monoclinic CuMnO2 (C2/m, #12)
functional: r²SCAN+U+rVV10
net magnetic moment: 0.0 μB per atom

trigonal FeF2 (iron difluoride) (P-31m, #162)
functional: r²SCAN+U+rVV10
net magnetic moment: 0.4 μB per atom
lab value: FeF2 (amorphous): saturation moment per atom 1.3 μB (film, approximate; saturated at high field, below 21 K, magnetization)

cubic Cs2TcI6 (Fm-3m, #225)
functional: r2SCAN meta-GGA
net magnetic moment: 0.0 μB per atom

tetragonal BaHgSiTe4 (I-4, #82)
functional: r²SCAN+rVV10
net magnetic moment: 0.0 μB per atom

orthorhombic Cs2RbIrCl6 (Cmmm, #65)
functional: r²SCAN+rVV10
net magnetic moment: 0.0 μB per atom

triclinic Sr2Ni(SeO3)3 (P-1, #2)
functional: r²SCAN+U
net magnetic moment: 0.0 μB per atom

half-Heusler ZrIrSb
functional: r2SCAN meta-GGA
net magnetic moment: 0.0 μB per atom

L21 Ni2TiSn
functional: DFT (PBEsol)
net magnetic moment: 0.0 μB per atom

triclinic Bi3(C2O4)2Cl5 (P1, #1)
functional: r²SCAN+D4
net magnetic moment: 0.0 μB per atom

rhombohedral Ac2ZnZrO6 (R-3, #148)
functional: HSE06 hybrid DFT
net magnetic moment: 0.0 μB per atom

orthorhombic Pb2ReTcO6 (Imma, #74)
functional: r2SCAN meta-GGA
net magnetic moment: 0.0 μB per atom

Ga4As2O9 (P321)
functional: r²SCAN+rVV10
net magnetic moment: 0.0 μB per atom

FrRa2SbBr2 (P-3m1)
functional: r²SCAN+rVV10
net magnetic moment: 0.0 μB per atom

rhombohedral Li11Sr2Ga6 (R-3m, #166)
functional: r2SCAN meta-GGA
net magnetic moment: 0.1 μB per atom

Hg3IBr5 (Cmc21)
functional: r²SCAN+rVV10
net magnetic moment: 0.0 μB per atom

orthorhombic FeCoSi (Pnma, #62)
functional: DFT (PBE)
net magnetic moment: 0.8 μB per atom

Cs3SbS3 (R3c)
functional: r2SCAN meta-GGA
net magnetic moment: 0.0 μB per atom

monoclinic ScTaO4 (scandium orthotantalate) (Pc, #7)
functional: r2SCAN meta-GGA
net magnetic moment: 0.0 μB per atom

monoclinic Li3Fe3Te2O12 (P2, #3)
functional: r2SCAN meta-GGA
net magnetic moment: 0.0 μB per atom

orthorhombic Ba4MnO5 (Cmc2_1, #36)
functional: r²SCAN+U
net magnetic moment: 0.0 μB per atom

tetragonal Np2Se4S (P4_2/nmc, #137)
functional: r²SCAN+rVV10
net magnetic moment: 1.0 μB per atom

cubic ZrRh2Be (Fm-3m, #225)
functional: r2SCAN meta-GGA
net magnetic moment: 0.0 μB per atom

monoclinic Li7Ge3OsO12 (C2, #5)
functional: r2SCAN meta-GGA
net magnetic moment: 0.0 μB per atom

monoclinic NaYTc2O6 (P2_1/m, #11)
functional: r2SCAN meta-GGA
net magnetic moment: 0.0 μB per atom